Crystal & Symmetry & System & Method & Remark & Result \\
\hline
Nb2Ni7 & C2/m & +3% shear strain between [100] and [010] & MACE-MPA-0 (machine-learned potential) & - & energy relative to the unstrained cell 3.438 meV/atom; shear stress 2.969 GPa \\
ordered GaP$_{0.4}$As$_{0.2}$Sb$_{0.4}$ & No. 119 & biaxial ε$_∥$ = -3%, (001) plane & PET-MAD-S 1.6 (machine-learned potential) & - & energy relative to the unstrained cell 14.66 meV/atom; mean in-plane stress, positive in tension -3.358 GPa \\
cubic BaTiO3 & Pm-3m & -0.8% biaxial strain in the (001) plane & DFT (r2SCAN) & - & energy relative to the unstrained cell 2.018 meV/atom; mean in-plane stress, positive in tension -2.897 GPa \\
Sc$_2$Cu$_2$Al$_2$InSn & No. 65 & biaxial ε$_∥$ = +2.25%, (100) plane & DFT-PBEsol & doubtful & energy relative to the unstrained cell 8.141 meV/atom \\
BaPbTi$_2$O$_6$ & No. 38 & +0.8% axial strain in the [010] direction & SCAN & - & energy relative to the unstrained cell 0.343 meV/atom; uniaxial stress, positive in tension 1.713 GPa \\
ordered K$_{0.75}$Na$_{0.25}$NbO$_3$ & No. 229 & (111) biaxial strain, ε$_∥$ = -3.6%, ε$_⊥$ = 0 & DFT (r2SCAN) & - & energy relative to the unstrained cell 52.05 meV/atom; mean in-plane stress, positive in tension -19.32 GPa \\
Sc$_2$O$_3$ (scandium sesquioxide) & No. 61 & (100) biaxial strain, ε$_∥$ = +3.6%, ε$_⊥$ = 0 & DFT-PBEsol & - & energy relative to the unstrained cell 34.31 meV/atom; mean in-plane stress, positive in tension 12.38 GPa \\
BaMgF$_4$ (barium magnesium tetrafluoride) & No. 63 & +2% axial strain in the [010] direction & MACE-MPA-0 (machine-learned potential) & - & energy relative to the unstrained cell 0.975 meV/atom; uniaxial stress, positive in tension 1.027 GPa \\
Ag$_6$Cu & No. 12 & +5.4% shear deformation between [100] and [010] & DFT-PBEsol & - & energy relative to the unstrained cell 7.980 meV/atom; shear stress 3.047 GPa \\
B2 cobalt monosilicide & - & biaxial ε$_∥$ = -3%, (001) plane & r2SCAN+rVV10 & doubtful & energy relative to the unstrained cell 11.44 meV/atom \\
Zr$_4$NO & No. 109 & -3% axial strain in the [001] direction & MACE-MPA-0 (machine-learned potential) & - & energy relative to the unstrained cell 9.926 meV/atom; uniaxial stress, positive in tension -6.483 GPa \\
NbW$_2$Mo$_8$ & No. 12 & biaxial ε$_∥$ = -1.2%, (001) plane & MACE-MPA-0 (machine-learned potential) & - & energy relative to the unstrained cell 6.048 meV/atom; mean in-plane stress, positive in tension -5.164 GPa \\
PtAu$_5$ & No. 189 & -3% uniaxial deformation along [1-100], cell otherwise fixed & EAM (force field) & - & energy relative to the unstrained cell 11.83 meV/atom; uniaxial stress, positive in tension -7.474 GPa \\
Mg$_2$AgF$_5$ & No. 63 & biaxial ε$_∥$ = -2%, (001) plane & DFT-PBEsol & - & energy relative to the unstrained cell 4.147 meV/atom; mean in-plane stress, positive in tension -2.699 GPa \\
Mg$_2$ZrPbO$_6$ & No. 146 & biaxial ε$_∥$ = +3%, (0001) plane & SCAN & - & energy relative to the unstrained cell 20.14 meV/atom; mean in-plane stress, positive in tension 9.119 GPa \\
Pb2FeTaO6 & P4/mmm & -2.4% biaxial strain in the (110) plane & DFT-PBEsol & not the ground state; doubtful & energy relative to the unstrained cell 10.52 meV/atom; mean in-plane stress, positive in tension -4.849 GPa \\
Sc$_2$GaF$_9$ & No. 164 & -1.2% axial strain in the [0001] direction & DFT (r2SCAN) & - & energy relative to the unstrained cell 0.511 meV/atom; uniaxial stress, positive in tension -0.768 GPa \\
InAlSe$_3$ & No. 36 & (010) biaxial strain, ε$_∥$ = +3%, ε$_⊥$ = 0 & rev-vdW-DF2 & - & energy relative to the unstrained cell 15.41 meV/atom; mean in-plane stress, positive in tension 3.008 GPa \\
Ta$_4$Au & No. 69 & biaxial ε$_∥$ = +1.6%, (001) plane & MACE-MPA-0 (machine-learned potential) & - & energy relative to the unstrained cell 6.619 meV/atom; mean in-plane stress, positive in tension 3.601 GPa \\
La2InO2 & I4/mmm & -1.6% biaxial strain in the (001) plane & DFT-PBEsol & - & energy relative to the unstrained cell 3.126 meV/atom; mean in-plane stress, positive in tension -1.151 GPa \\
Pb$_6$S$_2$SeTe$_3$ & No. 12 & (001) biaxial strain, ε$_∥$ = +1.5%, ε$_⊥$ = 0 & SevenNet-0 (machine-learned potential) & - & energy relative to the unstrained cell 3.882 meV/atom; mean in-plane stress, positive in tension 1.290 GPa \\
LaAlTeSe & No. 6 & -2.25% axial strain in the [010] direction & DFT (r2SCAN) & - & energy relative to the unstrained cell 3.235 meV/atom; uniaxial stress, positive in tension -1.672 GPa \\
CoPd$_5$ & No. 187 & biaxial ε$_∥$ = -0.8%, (0001) plane & EAM (force field) & - & energy relative to the unstrained cell 2.000 meV/atom; mean in-plane stress, positive in tension -2.867 GPa \\
Sr$_2$Zn$_3$Ga$_4$Si & No. 115 & biaxial ε$_∥$ = +1.6%, (001) plane & PET-MAD-S 1.6 (machine-learned potential) & - & energy relative to the unstrained cell 2.529 meV/atom; mean in-plane stress, positive in tension 1.248 GPa \\
MgZnCo4S8 & F-43m & -1% biaxial strain in the (111) plane & DFT (r2SCAN) & - & energy relative to the unstrained cell 2.417 meV/atom; mean in-plane stress, positive in tension -2.280 GPa \\
SrSb$_4$O$_6$Br$_2$ & No. 139 & biaxial ε$_∥$ = -1.5%, (001) plane & rVV10 & - & energy relative to the unstrained cell 4.565 meV/atom; mean in-plane stress, positive in tension -2.652 GPa \\
NiRu7 & P-6m2 & -0.5% biaxial strain in the (10-10) plane & GFN1-xTB (tight binding) & - & energy relative to the unstrained cell 0.547 meV/atom; mean in-plane stress, positive in tension -1.856 GPa \\
PbBi$_2$S$_4$ & No. 166 & biaxial ε$_∥$ = -3%, (0001) plane & r2SCAN+rVV10 & - & energy relative to the unstrained cell 15.33 meV/atom; mean in-plane stress, positive in tension -3.182 GPa \\
Ti$_2$SnN & No. 194 & biaxial ε$_∥$ = +1%, (0001) plane & PET-MAD-S 1.6 (machine-learned potential) & - & energy relative to the unstrained cell 1.845 meV/atom; mean in-plane stress, positive in tension 2.023 GPa \\
ordered Zn$_{0.75}$Hg$_{0.25}$S$_{0.75}$Te$_{0.125}$Se$_{0.125}$ & No. 44 & biaxial ε$_∥$ = +1.6%, (001) plane & PET-OMat-S (machine-learned potential) & - & energy relative to the unstrained cell 2.499 meV/atom; mean in-plane stress, positive in tension 1.049 GPa \\
6H-zinc monosulfide & - & biaxial ε$_∥$ = -1%, (10-10) plane & Stillinger-Weber (force field) & - & energy relative to the unstrained cell 1.289 meV/atom; mean in-plane stress, positive in tension -1.094 GPa \\
Au$_3$AgIn$_3$Sb$_2$ & No. 119 & biaxial ε$_∥$ = -1%, (110) plane & PET-OMAD-S (machine-learned potential) & - & energy relative to the unstrained cell 0.776 meV/atom; mean in-plane stress, positive in tension -0.537 GPa \\